First-principles data

O vacancy near the interface of SiO2 on polar Al0.25Ga0.75N surfaces, 5.9 Å into the amorphous SiO2 from interface 1, the metal face, (0001), of Al0.25Ga0.75N against SiO2, total charge 0, reaction: among the atoms of Si-Si + H2, a step that breaks H-H and forms Si-H and Si-H by r²SCAN+rVV10 (remark: one path at one site in one model; a more direct path may be much lower; may include a change elsewhere in the stack; not checked against measurements) => energy of the transition state relative to the neutral site alone and H2 in the gas 1.65 eV
O vacancy near the interface of orthorhombic Hf0.5Zr0.5O2(100) on amorphous Al2O3, 5.9 Å into the orthorhombic Hf0.5Zr0.5O2 from interface 1, total charge 0, reaction: among the atoms of the O vacancy + H2, a step that breaks Zr-H and Hf-H and forms Hf-H by HISS (remark: one path at one site in one model; a more direct path may be much lower; a doubtful saddle; no saddle lies above both ends; not checked against measurements) => energy of the transition state relative to the neutral site alone and H2 in the gas -0.33 eV